Computed values

DFT (r2SCAN) predicts that HeSi (Fd$\bar{3}$m) has a volume of 12.3 Å³/atom.
Boltzmann equation in PET-MAD, on a structure that the potential relaxed and DFT didn't predicts that Cs$_{3}$SbTe$_{4}$ (Pnma) (temperature: 300) has a mean width of the phonons, as a share of their frequency, at 300 K by the Boltzmann equation in a learned potential of 9.61 %.
DFT (r2SCAN) gives Ag$_{2}$Zn$_{2}$SiO$_{5}$ (C2) a shear modulus of 28 GPa and a Young's modulus of 78 GPa.
r2SCAN+U gives Ag$_{2}$BiNi$_{2}$V$_{3}$O$_{12}$ (I4$_{1}$/acd) (temperature: 300) a share of the heat-carrying phonons' scattering that is by four-phonon collisions at 300 K by the Boltzmann equation in r2SCAN+U of 19.0 % and a free path beyond which half of the heat is carried at 300 K by the Boltzmann equation in r2SCAN+U of 1.1 nm.
DFT (r2SCAN) gives Ti3N5 (P4/mmm) an energy of formation of -1.36 eV/atom.
hybrid DFT (HSE06) predicts that Mg$_{3}$GeTe (P3m1) has a calculated band gap of 0.89 eV.
DFT (r2SCAN) predicts that CsSnBi (P6$_{3}$mc) has a bulk modulus of 21 GPa.
DFT (r2SCAN) gives LiAu$_{5}$Si (P4/mmm) a shear modulus of 32 GPa and a Young's modulus of 88 GPa.
r2SCAN+rVV10 gives LiMgGa$_{2}$AlTe$_{4}$ (P2$_{1}$/c) a volume of 29.8 Å³/atom.
r2SCAN, on the structure from r2SCAN+rVV10 gives SrGe$_{5}$(P$_{2}$Se$_{6}$)$_{3}$ (Pc) an electronic permittivity in r2SCAN of 7.99.
DFT (r2SCAN) gives W$_{4}$Re$_{8}$Al$_{8}$Si$_{15}$Bi$_{4}$Sb (I4/mmm) a volume of 15.9 Å³/atom.
DD-r2SCANH with spin-orbit coupling gives Li$_{2}$MgNb$_{4}$O$_{8}$ (P2/m) an excess of the least direct gap over the band gap by DD-r2SCANH of 0.05 eV.